Simulation summary

formula, space group, theory, result
Br7 Pd2 Rb3, I4/mmm, r2SCAN+rVV10, valence-band separation Ev1 − Ev2 within the VBM spin channel 0.00 eV
Fe1 O12 P4, C2/c, r2SCAN+U, valence-band separation Ev1 − Ev2 within the VBM spin channel 0.00 eV
Cr1 Ga2 Mo1 O6, C2/c, r2SCAN+U, valence-band separation Ev1 − Ev2 within the VBM spin channel 0.00 eV
Cs2 Ir1 O6 Pd1, P-3m1, r2SCAN meta-GGA, valence-band separation Ev1 − Ev2 within the VBM spin channel 0.00 eV
Ca2TiTaO6, P21/m, r2SCAN+U, valence-band separation Ev1 − Ev2 within the VBM spin channel 0.00 eV
Cs1 I6 Pu1 Tl2, P1, r2SCAN+rVV10, valence-band separation Ev1 − Ev2 within the VBM spin channel 0.10 eV; energy separation between the spin-up and spin-down valence-band maxima 0.00 eV
Eu1 O6 Ra1 Zr2, P4/mmm, r2SCAN meta-GGA, valence-band separation Ev1 − Ev2 within the VBM spin channel 0.00 eV
Bi3 Mn2 O7, P2_1, r2SCAN+U, valence-band separation Ev1 − Ev2 within the VBM spin channel 0.05 eV
InCrTeO6, P-31c, r2SCAN+U, valence-band separation Ev1 − Ev2 within the VBM spin channel 0.01 eV
F6 Ni1 Tl2 Zn1, P4/mmm, r2SCAN+U, valence-band separation Ev1 − Ev2 within the VBM spin channel 0.00 eV
Np1 Rb2 S6 Tb2, C2/m, r2SCAN+rVV10, valence-band separation Ev1 − Ev2 within the VBM spin channel 0.02 eV
Ba1 Cu2 F8 Pb1, I422, r2SCAN meta-GGA, valence-band separation Ev1 − Ev2 within the VBM spin channel 0.00 eV
Cr1 Gd1 N1 O1, Pca2_1, r2SCAN meta-GGA, valence-band separation Ev1 − Ev2 within the VBM spin channel 0.00 eV
Cd1 Cu1 F6 Rb2, P4/mmm, r2SCAN meta-GGA, valence-band separation Ev1 − Ev2 within the VBM spin channel 1.38 eV
Na3LiZnRuO6, C2, r2SCAN meta-GGA, valence-band separation Ev1 − Ev2 within the VBM spin channel 0.01 eV
Br6 Cr1 Cs2 K1, Fm-3m, r2SCAN+U+rVV10, valence-band separation Ev1 − Ev2 within the VBM spin channel 0.00 eV